First-principles data

Formula & Space group & Theory & Remark & Formation energy [eV/atom] \\
\hline
MgCuF6 & C2/m & SevenNet-0 (machine-learned potential) & doubtful: it relaxed to a cell whose proportions differ from the given one's by over 8% & -1.85 \\
Li$_{3}$TaS$_{3}$Te & R3m, no. 160 & PBEsol & - & -1.02 \\
SnGe$_{2}$C$_{3}$Si$_{2}$ & P1, no. 1 & SCAN & doubtful: it includes the strain energy of another functional's geometry & 0.39 \\
Y$_{2}$Pd$_{5}$Si$_{2}$ & P4/mmm, no. 123 & vdW-DF-cx & - & -0.98 \\